Calculated properties

rMGGAC run on NaCs3Se4 [Immm] finished: reciprocal of the direction-averaged inverse hole effective mass = 1.292 m₀
DFT (LDA) run on MgPb2Se3 [Immm], +2% biaxial strain in the (001) plane finished: reciprocal of the direction-averaged inverse hole effective mass = 0.181 m₀, E(ε) − E(0) = 6.561 meV per atom, average in-plane normal stress (+ tensile, − compressive) = 2.068 GPa
r2SCAN+D3(BJ) run on C4H6N2S3 [P21/c] (remark: doubtful: the cell isn't fully relaxed) finished: reciprocal of the direction-averaged inverse hole effective mass = 4.381 m₀
LAK run on AgCNTe [Pnnm] finished: reciprocal of the direction-averaged inverse hole effective mass = 0.493 m₀, median of the optical transition energies = 5.457 eV
AM05+U run on lead zirconate titanate 50/50 (Pb2ZrTiO6) [P4/mmm] finished: reciprocal of the direction-averaged inverse hole effective mass = 0.449 m₀
r2SCAN+SOC run on Al4BP5 [R3m] finished: reciprocal of the direction-averaged inverse hole effective mass = 0.374 m₀
optB88-vdW run on Ge2BiNbO6 [R3], on the lattice of Sn2BiNbO6 finished: reciprocal of the direction-averaged inverse hole effective mass = 0.792 m₀
WC run on Cu2MgSiSSe3 [Cm] finished: reciprocal of the direction-averaged inverse hole effective mass = 0.442 m₀
LAK run on Hf2Sr3S7 [I4/mmm] finished: reciprocal of the direction-averaged inverse hole effective mass = 0.766 m₀
TASK run on GaAlP2Te4Se4 [P1], -0.5% uniaxial strain along [100] (remark: doubtful) finished: reciprocal of the direction-averaged inverse hole effective mass = 0.799 m₀
DFT (r2SCAN) run on ZnPb5Se3Te3 [P3m1] finished: reciprocal of the direction-averaged inverse hole effective mass = 1.269 m₀
DFT (r2SCAN) run on GaAlCuLiSe4 [Ama2] finished: reciprocal of the direction-averaged inverse hole effective mass = 0.420 m₀
r2SCAN+D3(BJ) run on C10H20MgO12 [P-1], at 1.5 GPa (remark: doubtful) finished: reciprocal of the direction-averaged inverse hole effective mass = 3.871 m₀
DFT (r2SCAN) run on HfZrPdS6 [P1], -2% biaxial strain in the (010) plane (remark: doubtful) finished: reciprocal of the direction-averaged inverse hole effective mass = 0.996 m₀
GFN1-xTB (tight binding) run on MoW2Se6 [P-6m2], at 0.5 GPa finished: reciprocal of the direction-averaged inverse hole effective mass = 0.729 m₀
DFT (r2SCAN) run on RhPbRbF6 [F-43m], at 4 GPa (remark: doubtful) finished: reciprocal of the direction-averaged inverse hole effective mass = 5.022 m₀
AK13 run on Cd5OTe4 [I-4m2], at 1 GPa finished: reciprocal of the direction-averaged inverse hole effective mass = 1.119 m₀
WC run on SnCa2SiP4 [I-4], on the lattice of Cd2SnSiP4 (remark: doubtful) finished: reciprocal of the direction-averaged inverse hole effective mass = 1.498 m₀
DFT (PBEsol) run on BaZn2Si2O7 [Cmcm], +1.5% shear strain between [100] and [001] finished: reciprocal of the direction-averaged inverse hole effective mass = 2.519 m₀, median of the optical transition energies = 10.79 eV, E(ε) − E(0) = 0.494 meV per atom, τ_shear = 0.754 GPa
DFT (r2SCAN) run on RuAgF6 [R-3], +2.4% uniaxial strain along [0001], other dimensions held (remark: doubtful) finished: reciprocal of the direction-averaged inverse hole effective mass = 1.477 m₀
r2SCAN+D3(BJ) run on C8H18N2Te4 [C2/m], +1.5% biaxial strain in the (100) plane, other dimensions held finished: reciprocal of the direction-averaged inverse hole effective mass = 1.121 m₀
r2SCAN+rVV10 run on ZrSnTiS6 [P-31c] finished: reciprocal of the direction-averaged inverse hole effective mass = 0.765 m₀
DFT (LDA) run on methane (CH4) [I-43m], at 1 GPa (remark: doubtful) finished: reciprocal of the direction-averaged inverse hole effective mass = 1.302 m₀
TASK run on HgBr3 [C2] finished: reciprocal of the direction-averaged inverse hole effective mass = 2.044 m₀
DFT (PBEsol) run on Al3Ga5Sb8 [Amm2] finished: reciprocal of the direction-averaged inverse hole effective mass = 0.077 m₀
DFT (PBEsol) run on HgZn2S2Te [I-4m2], at 6 GPa finished: reciprocal of the direction-averaged inverse hole effective mass = 0.172 m₀
DFT (r2SCAN) run on C26H8F4N4S2 [P21/c], at 0.5 GPa (remark: doubtful: the result may have an error that comes from the set-up or the analysis) finished: reciprocal of the direction-averaged inverse hole effective mass = 4.087 m₀
HSE06+D3 run on C14H12Cl6Si2 [P-1] (remark: doubtful) finished: reciprocal of the direction-averaged inverse hole effective mass = 4.690 m₀
rVV10 run on C6H4F8N2O6 [P-1] (remark: doubtful) finished: reciprocal of the direction-averaged inverse hole effective mass = 8.553 m₀
hybrid DFT (HSE06) run on KCrS2O8 [P-3] (remark: doubtful) finished: reciprocal of the direction-averaged inverse hole effective mass = 6.966 m₀
DFT (PBEsol) run on Mg2SeS [Pmc21] (remark: doubtful) finished: reciprocal of the direction-averaged inverse hole effective mass = 0.655 m₀
mTASK run on BaSbO3 [C2/m] (remark: doubtful) finished: reciprocal of the direction-averaged inverse hole effective mass = 0.589 m₀